DFT results

## VTa2NbC4 (R3m), (11-20) surface, 6.2 Å film
r2SCAN+SOC results
density of states within about 0.2 eV of the Fermi level: 0.465 states/eV per atom

## ZrRuIn (Cmcm)
r2SCAN results
density of states within about 0.2 eV of the Fermi level: 0.651 states/eV per atom

## AgAlY(10-10) surface (P-62m), 6.2 Å thick film
vdW-DF3-opt2 results
remark: doubtful
density of states within about 0.2 eV of the Fermi level: 0.880 states/eV per atom

## Ir2Pt(010) surface (Cmcm), 11.6 Å thick film
HLE17 results
density of states within about 0.2 eV of the Fermi level: 1.363 states/eV per atom

## GaMgRu (I4mm)
HSEsol+SOC results
density of states within about 0.2 eV of the Fermi level: 0.295 states/eV per atom
mean Fermi velocity: 6.542 10⁵ m/s

## CaScTiPt2 (I-4m2), (100) surface, 10.9 Å film
r2SCAN results
density of states within about 0.2 eV of the Fermi level: 0.993 states/eV per atom

## GaMgNiRu(110) surface (F-43m), 8.4 Å thick film
HISS results
remark: doubtful
density of states within about 0.2 eV of the Fermi level: 0.389 states/eV per atom

## Ca2AgGaN (P21/m), (010) surface, 7.2 Å film
r2SCAN results
density of states within about 0.2 eV of the Fermi level: 0.330 states/eV per atom